{"formula": "adsorbate-free W (110) facet", "case": "F atom (bonded to W of the surface; one of 2 alike) of reacted SF6 (split into FS (on W) and 5 × F (on W)), at a coverage of 0.88/nm²", "xc": "RPBE ΔSCF on r²SCAN+rVV10 geometries", "remark": "not checked against measurements; other products may be lower", "core-level F 1s binding-energy shift (relative to F bonded to S in gaseous SF6, after adding the adsorbate-free surface's work function) [eV]": -6.33}
{"formula": "bare amorphous InGaZnO4", "case": "F atom (bonded to C; F-C 1.39 Å) of intact adsorbed hexafluorobutadiene, coverage 0.86 per nm²", "xc": "PBEsol ΔSCF on r²SCAN+rVV10 geometries", "remark": "not checked against measurements; one small patch, and a learned potential made the glass; a bond of the surface opens", "core-level F 1s binding-energy shift (relative to F bonded to C in gaseous C4F6, 1.35 Å from its heavy neighbour) [eV]": -2.24}
{"formula": "half-monolayer (2×1) phase of O in triply coordinated sites on Mo(110)", "case": "F atom (bonded to C; one of 6 alike) of intact adsorbed hexafluoroacetylacetone (enol), at a coverage of 0.89/nm²", "xc": "RPBE ΔSCF on r²SCAN+rVV10 geometries", "remark": "not checked against measurements; at best metastable, as a reacted form is lower", "core-level F 1s binding-energy shift (relative to F bonded to C in gaseous Hhfac, 1.32 Å from its heavy neighbour, after adding the adsorbate-free surface's work function) [eV]": -1.88}
{"formula": "β-Si3N4(0001) with 6.0 NH2 and 6.0 NH per nm²", "case": "F atom (bonded to Si; F-Si 1.65 Å; one of 2 alike) of intact adsorbed SiF4, coverage 0.67 per nm²", "xc": "PBEsol ΔSCF on r²SCAN+rVV10 geometries", "remark": "not checked against measurements", "core-level F 1s binding-energy shift (relative to F bonded to Si in gaseous SiF4) [eV]": -5.04}
{"formula": "α-cristobalite SiO₂(101) slab with single (Q3) silanols at a coverage of 4.9 nm⁻²", "case": "F atom (bonded to W; accepting an H bond from O; one of 4 alike) of intact adsorbed WOF4, at a coverage of 0.61/nm²", "xc": "PBEsol ΔSCF on r²SCAN+rVV10 geometries", "remark": "not checked against measurements", "core-level F 1s binding-energy shift (relative to F bonded to W in gaseous WOF4) [eV]": -1.25}
{"formula": "Si₀.₅Ge₀.₅(100)-2×1 with 1 ML of H (one on every dimer atom)", "case": "F atom (bonded to Ge of the surface) of reacted XeF2 (split into Xe (with no bond to the surface), F (on Si) and F (on Ge)), at a coverage of 0.82/nm²", "xc": "PBEsol ΔSCF on r²SCAN+rVV10 geometries", "remark": "not checked against measurements; one random arrangement of the alloy; other products may be lower", "core-level F 1s binding-energy shift (relative to F bonded to Xe in gaseous XeF2) [eV]": -2.60}
{"formula": "Si(100)-(2×1) with every dimer capped by one OH and one H, the OH groups aligned on one side of the row", "case": "F atom (bonded to Hf; one of 4 alike) of intact adsorbed HfF4, at a coverage of 0.85/nm²", "xc": "PBEsol ΔSCF on r²SCAN+rVV10 geometries", "remark": "not checked against measurements", "core-level F 1s binding-energy shift (relative to F bonded to Hf in gaseous HfF4) [eV]": -3.21}
{"formula": "hydroxylated monoclinic HfO2(-111), with 2.3 terminal OH and 2.3 bridging OH per nm²", "case": "F atom (bonded to Hf of the surface) of reacted CF2 (split into CHF (with H from the slab, on O) and F (on Hf)), coverage 0.76 per nm²", "xc": "PBEsol ΔSCF on r²SCAN+rVV10 geometries", "remark": "not checked against measurements; other products may be lower", "core-level F 1s binding-energy shift (relative to F bonded to C in gaseous CF2) [eV]": -6.19}
{"formula": "adsorbate-free Cu (111) facet", "case": "F atom (bonded to Hf; one of 2 alike) of intact adsorbed HfF4, at a coverage of 1.14/nm²", "xc": "r²SCAN ΔSCF on r²SCAN+rVV10 geometries", "remark": "not checked against measurements", "core-level F 1s binding-energy shift (relative to F bonded to Hf in gaseous HfF4, after adding the adsorbate-free surface's work function) [eV]": -3.03, "initial-state part of the F 1s shift (relative to F bonded to Hf in gaseous HfF4, after adding the adsorbate-free surface's work function) [eV]": -0.79, "final-state (screening) part of the F 1s shift (relative to F bonded to Hf in gaseous HfF4, after adding the adsorbate-free surface's work function) [eV]": -2.24}
{"formula": "bare CoSi2(111), ending in a Si-Co-Si trilayer", "case": "F atom (in CF2; bonded to C; one of 2 alike) of reacted CF3 (split into CF2 (on Co and Si) and F (on Si)), coverage 0.91 per nm²", "xc": "r²SCAN ΔSCF on r²SCAN+rVV10 geometries", "remark": "not checked against measurements; other products may be lower", "core-level F 1s binding-energy shift (relative to F bonded to H in gaseous HF, after adding the adsorbate-free surface's work function) [eV]": -3.47, "initial-state part of the F 1s shift (relative to F bonded to H in gaseous HF, after adding the adsorbate-free surface's work function) [eV]": 1.27, "final-state (screening) part of the F 1s shift (relative to F bonded to H in gaseous HF, after adding the adsorbate-free surface's work function) [eV]": -4.74}
{"formula": "rutile GeO₂", "sg": "P4₂/mnm, no. 136", "case": "F(O)–V(O) center, charge +1, atom: F with 3 Ge at 1.87 to 2.09 Å, part of the defect", "xc": "HSE06 ΔSCF on r²SCAN geometries", "remark": "such values missed their lab check, which had only other elements", "core-level F 1s binding-energy shift (relative to F on O's site at charge +1) [eV]": -0.56}
{"formula": "bare AlN (101̄0) substrate", "case": "F atom (bonded to Al of the surface) of reacted SiF4 (split into F3Si (on Al and N) and F (on Al)), at a coverage of 1.08/nm²", "xc": "HSE06 ΔSCF on r²SCAN+rVV10 geometries", "remark": "not checked against measurements; other products may be lower", "core-level F 1s binding-energy shift (relative to F bonded to Si in gaseous SiF4) [eV]": -4.69}
{"formula": "bare (010) surface of NiSi (space group Pnma, b < a and b < c)", "case": "F atom (bonded to Si of the surface) of reacted SiMe3F (split into C3H9Si (on Si) and F (on Si)), at a coverage of 0.89/nm²", "xc": "RPBE ΔSCF on r²SCAN+rVV10 geometries", "remark": "not checked against measurements; the thin slab distorts; the surface is metastable, as it has a lower form; other products may be lower", "core-level F 1s binding-energy shift (relative to F bonded to Si in gaseous SiMe3F, after adding the adsorbate-free surface's work function) [eV]": -2.12}
{"formula": "Ir(111)-(2×2)-O (θ = 1/4, fcc sites)", "case": "F atom (bonded to C; one of 5 alike) of intact adsorbed hexafluorobutadiene, at a coverage of 0.98/nm²", "xc": "RPBE ΔSCF on r²SCAN+rVV10 geometries", "remark": "not checked against measurements; at best metastable, as a reacted form is lower; a bond of the surface opens", "core-level F 1s binding-energy shift (relative to F bonded to C in gaseous C4F6, 1.31 Å from its heavy neighbour, after adding the adsorbate-free surface's work function) [eV]": -3.08}
{"formula": "hydroxylated α-Al₂O₃(0001) termination with 15.3 μ-OH/nm²", "case": "F atom (bonded to Nb; accepting an H bond from O; one of 5 alike) of intact adsorbed NbF5, at a coverage of 0.73/nm²", "xc": "r²SCAN ΔSCF on r²SCAN+rVV10 geometries", "remark": "not checked against measurements; a bond of the surface opens; less sure, as electrons probably drifted into a level that the hole pulls down", "core-level F 1s binding-energy shift (relative to F bonded to Nb in gaseous NbF5, 1.84 Å from its heavy neighbour) [eV]": -3.20, "final-state (screening) part of the F 1s shift (relative to F bonded to Nb in gaseous NbF5, 1.84 Å from its heavy neighbour) [eV]": -1.12}
{"formula": "β-Ga2O3", "sg": "C2/m", "case": "F on O's site next to S on O's site, charge +1, on the O site with 3 Ga at 1.84 to 1.94 Å, atom: F with 3 Ga at 1.95 to 2.22 Å, part of the defect", "xc": "PBEsol ΔSCF on r²SCAN geometries", "remark": "such values missed their lab check, which had only other elements", "core-level F 1s binding-energy shift (relative to F on O's site at charge +1) [eV]": -0.10}
{"formula": "HfZrO₄", "sg": "Pc, no. 7", "case": "F(O)–V(O) center, polar orthorhombic phase, Hf and Zr in alternate (001) planes, charge -3, on the O site with 2 Hf at 2.04 to 2.13 Å and 1 Zr at 2.17 Å and the O site with 2 Zr at 2.04 to 2.16 Å and 1 Hf at 2.13 Å, atom: F with 1 Hf at 2.14 Å, 2 Zr at 2.23 to 2.27 Å and 6 O at 2.51 to 2.77 Å, part of the defect", "xc": "HSE06 ΔSCF on r²SCAN geometries", "remark": "such values missed their lab check, which had only other elements", "core-level F 1s binding-energy shift (relative to F on O's site at charge +1) [eV]": -1.05}
{"formula": "bare C54-TiSi2(001)", "case": "F atom (in F4Mo; bonded to Mo; one of 2 alike) of reacted MoF6 (split into F4Mo (on Si and Ti) and 2 × F (on Ti)), coverage 0.64 per nm²", "xc": "RPBE ΔSCF on r²SCAN+rVV10 geometries", "remark": "not checked against measurements; the thin slab distorts; the surface is metastable, as it has a lower form; other products may be lower", "core-level F 1s binding-energy shift (relative to F bonded to Mo in gaseous MoF6, after adding the adsorbate-free surface's work function) [eV]": -5.48}
{"formula": "bare TiN(100)", "case": "F atom (bonded to C, and to Ti of the surface; one of 2 alike) of intact adsorbed CF3COOH, coverage 0.86 per nm²", "xc": "PBEsol ΔSCF on r²SCAN+rVV10 geometries", "remark": "not checked against measurements; at best metastable, as a reacted form is lower", "core-level F 1s binding-energy shift (relative to F bonded to C in gaseous CF3COOH, after adding the adsorbate-free surface's work function) [eV]": -2.72}
{"formula": "bare Co(0001)", "case": "F atom (bonded to Mo; F-Mo 1.83 Å; one of 2 alike) of intact adsorbed MoF6, coverage 1.19 per nm²", "xc": "PBEsol ΔSCF on r²SCAN+rVV10 geometries", "remark": "not checked against measurements; at best metastable, as a reacted form is lower; a charge-transfer final state, so the main line may lie higher", "core-level F 1s binding-energy shift (relative to F bonded to Mo in gaseous MoF6, after adding the adsorbate-free surface's work function) [eV]": -4.11}
{"formula": "GaAs", "case": "F(As) center, charge +2, atom: F with 2 Ga at 2.06 to 2.07 Å, part of the defect", "xc": "PBEsol ΔSCF on r²SCAN geometries", "remark": "such values missed their lab check, which had only other elements; one k-point can split like atoms by about 0.3 eV", "core-level F 1s binding-energy shift (relative to F on As's site at charge 0) [eV]": 0.56}
{"formula": "diamond-cubic Ge", "sg": "Fd-3m", "case": "interstitial F next to interstitial O, at the measured lattice, charge +1, atom: F with 2 Ge at 1.88 to 1.99 Å, part of the defect", "xc": "HSE06 ΔSCF on r²SCAN geometries", "remark": "such values missed their lab check, which had only other elements; one k-point can split like atoms by about 0.3 eV", "core-level F 1s binding-energy shift (relative to interstitial F at charge -1) [eV]": 3.82}
{"formula": "Ru(0001) with 1 ML of H in fcc sites", "case": "F atom (in CHF; bonded to C) of reacted CF (turned into CHF (with H from the slab, on Ru)), at a coverage of 0.99/nm²", "xc": "RPBE ΔSCF on r²SCAN+rVV10 geometries", "remark": "not checked against measurements; other products may be lower", "core-level F 1s binding-energy shift (relative to F bonded to H in gaseous HF, after adding the adsorbate-free surface's work function) [eV]": -4.49}
{"formula": "cassiterite (SnO₂)", "case": "F(O)–Ga(Sn) center, charge 0, atom: F with 2 Sn at 2.14 to 2.16 Å, 1 Ga at 2.29 Å and 1 O at 2.59 Å, part of the defect", "xc": "HSE06 ΔSCF on r²SCAN geometries", "remark": "such values missed their lab check, which had only other elements", "core-level F 1s binding-energy shift (relative to F on O's site at charge +1) [eV]": -0.83}
{"formula": "4H-SiC", "sg": "P63mc", "case": "F on C's site next to P on C's site, 4H polytype, charge +2, on the C site with 4 Si at 1.89 Å, atom: F with 2 Si at 1.80 to 1.82 Å, part of the defect", "xc": "PBEsol ΔSCF on r²SCAN geometries", "remark": "such values missed their lab check, which had only other elements", "core-level F 1s binding-energy shift (relative to F on C's site at charge +1) [eV]": 0.39}
{"formula": "bare NiAl(110)", "case": "F atom (bonded to 2 Al of the surface) of reacted SF4 (split into S (on Al and Ni), 2 × F (on Al and Ni) and 2 × F (on Al)), coverage 1.08 per nm²", "xc": "PBEsol ΔSCF on r²SCAN+rVV10 geometries", "remark": "not checked against measurements; other products may be lower", "core-level F 1s binding-energy shift (relative to F bonded to S in gaseous SF4, the mean over its unlike such atoms, after adding the adsorbate-free surface's work function) [eV]": -4.07}